First-principles data

Compound & System & Method & Remark & Thermodynamically stable charge state with EF at the 4H-SiC valence band maximum [e] & Stable charge state for EF at the 4H-SiC conduction band minimum [e] \\
\hline
O vacancy with added 2 H near the interface of SiO2 on the polar faces of 4H-SiC & 0.9 Å from interface 1 on the amorphous SiO2 side, Si-face (0001) 4H-SiC/SiO2 interface & HISS & one site in one model; shallow levels aren't counted; the passivant doesn't stay bonded at the defect & 2 & 0.00 \\